orthorhombic BaZn$_5$ (space group Cmcm), Ga-for-Zn substitution (site 2 of 3), site fraction 1/20 by HSE06 (remark: doubtful: it includes the strain energy of another functional's geometry) => energy of substitution -0.27 eV
monoclinic LuTaO$_4$ (space group P2/c), S-for-O substitution (4-fold site), site fraction 1/16 by HSE06 => energy of substitution 4.15 eV
tetragonal ThZn$_4$ (space group I4/mmm), Mg-for-Zn substitution (4-fold site), site fraction 1/20 by r2SCAN+SOC => energy of substitution 0.46 eV
cubic TiAl$_3$, In-for-Al substitution, site fraction 1/24 by r2SCAN+SOC => energy of substitution 0.80 eV
Magnéli phase Ti$_8$O$_{15}$, F-for-O substitution (site 14 of 15), site fraction 1/30 by BLYP (remark: doubtful: it includes the strain energy of another functional's geometry) => energy of substitution -0.08 eV
Ca2Mg5As3N2 (space group I4/mmm), Si substituting for As (12-fold site), 1 in 12 by PBEsol => energy of substitution 1.94 eV
orthorhombic BaNb$_4$O$_6$ (space group Cmmm), C-for-O substitution (4-fold site), site fraction 1/18 by r2SCAN => energy of substitution 4.98 eV
chalcopyrite AgInS2 (space group I-42d), Sc substituting for In, 1 in 8 by PBEsol => energy of substitution -2.66 eV
trigonal HfCo$_6$Ge$_4$Si$_2$ (space group P312), Ga-for-Ge substitution (site 1 of 3), site fraction 1/12 by r2SCAN => energy of substitution -0.14 eV
rhombohedral ZnWF$_6$ (space group R-3), Nb-for-W substitution, site fraction 1/4 by PBEsol => energy of substitution -3.70 eV
orthorhombic RbCu$_2$Br$_3$ (space group Cmcm), S-for-Br substitution (4-fold site), site fraction 1/12 by WC (remark: doubtful: it includes the strain energy of another functional's geometry) => energy of substitution 0.37 eV
tetragonal Ni$_4$Cu$_3$Zn (space group I4/mmm), Al-for-Zn substitution, site fraction 1/4 by BEEF-vdW (remark: doubtful: it includes the strain energy of another functional's geometry) => energy of substitution -1.31 eV